Calculated properties

- ZrTiSi2 (P21/m), (010) surface, 7.3 Å film: DFT (LDA) mean distance to the nearest neighbour 2.475 Å, distance between the film's outermost nuclei 5.663 Å, shortest distance between two atoms 2.355 Å
- Ge2Sc2S5 (P-3m1, trigonal), two-dimensional structure, 2 ML: LAK ionization energy 6.1 eV